Calculated properties

- ordered Hf₀.₅Ti₀.₅C (Pmmn, No. 59): DFT (PBEsol) lowest zone-center optical phonon frequency (negative if imaginary) 151.6 cm^-1, e-ph coupling constant 0.211, electron MFP at 300 K 18.54 nm
- epsilon-tricobalt nitride, uniaxially strained by +0.75% along [0001]: DFT (PBEsol) lowest zone-center optical phonon frequency (negative if imaginary) 144.9 cm^-1
- SnMgSe₂ (P6₃mc, No. 186): rVV10 lowest zone-center optical phonon frequency (negative if imaginary) 20.31 cm^-1
- GaAl₃P₃Sb (Cm, No. 8), under an applied pressure of 1 GPa: PET-OMat-S (machine-learned potential) lowest zone-center optical phonon frequency (negative if imaginary) 58.14 cm^-1
- alpha-stannous sulfide, (001) biaxial strain, ε = +1.5%: HSE06 hybrid DFT lowest zone-center optical phonon frequency (negative if imaginary) 35.36 cm^-1
- Ir6Zn3Al2Ga (Immm), +3.6% shear strain between [001] and [010]: DFT (PBEsol) lowest zone-center optical phonon frequency (negative if imaginary) 80.53 cm^-1
- Cd₂HgZn₂S₅ (R3m, No. 160): DFT (PBEsol) lowest zone-center optical phonon frequency (negative if imaginary) 25.33 cm^-1
- In4Sb3Se (Pmm2): SevenNet-l3i5 (machine-learned potential) lowest zone-center optical phonon frequency (negative if imaginary) -27.60 cm^-1
- Be₂PbZnTe₄ (P3m1, No. 156), with the lattice vectors of Be₂HgZnTe₄: HISS+SOC lowest zone-center optical phonon frequency (negative if imaginary) -30.22 cm^-1
- Cu2HgGeSe2Te2 (Fmm2), +1.6% biaxial strain in the (010) plane, other dimensions held: PET-OMAD-S (machine-learned potential) lowest zone-center optical phonon frequency (negative if imaginary) 30.13 cm^-1
- In₃Al₂P₄Sb (R3m, No. 160): PET-MAD-S 1.6 (machine-learned potential) lowest zone-center optical phonon frequency (negative if imaginary) 32.70 cm^-1
- InGa₄P₃As₂ (R3m, No. 160): DFT (PBEsol) lowest zone-center optical phonon frequency (negative if imaginary) 42.37 cm^-1